[r²SCAN] CuY2LiSe4 (space group R3m): bulk modulus B0 = 51 GPa
[r²SCAN] Na2CN2 (space group C2/m): bulk modulus B0 = 47 GPa
[r2SCAN+rVV10] Ga2BaTe4 (space group Cccm): bulk modulus B0 = 25 GPa
[r²SCAN] Ag2ZnSiS4 (space group I-4): bulk modulus B0 = 68 GPa